Calculated properties

zincblende BN, pair made of a B-site vacancy and an O dopant on a N site, lowest formation energy configuration for each q by DD-r2SCAN (remark: not checked against measurements) → V_rel (q = -2, EF = VBM) 2.0 Å3, V_rel (q = -2, EF = CBM) 0.8 Å3, change in formation energy per unit tensile biaxial strain in the (001) plane for charge state -2 with the Fermi level at the valence band maximum -81 meV/%, strain derivative of the defect formation energy for uniaxial stress along [110] (tensile strain positive), charge state -2, EF at the VBM, minimum over defect orientations -47 meV/%, maximum strain derivative of the defect formation energy over orientations, uniaxial tension along [110], charge state -2, Fermi level at the VBM -35 meV/%
isolated neutral Na–Co diatomic system, spin treatment: unrestricted, state: lowest found by scalar-relativistic r2SCAN → ⟨S^2⟩ at 0.15 Å separation 0.00, ⟨S^2⟩ at 0.2 Å separation 0.00, ⟨S^2⟩ at 0.25 Å separation 0.00, ⟨S^2⟩ at 0.3 Å separation 0.53, ⟨S^2⟩ at 0.35 Å separation 0.00, ⟨S^2⟩ at 0.4 Å separation 0.00